Computed values

crystal; system; functional; remark; NQCC C_Q for ¹⁷O [MHz]; ηQ
amorphous InGaZnO4 of low density (5.53 g/cm³); O atom (bonded to 1 In, 2 Ga and 1 Zn at 1.83 to 2.46 Å), defect-free, quenched sample 6; r2SCAN meta-GGA; "such values missed their lab check; a learned potential made the glass"; 4.48; 0.27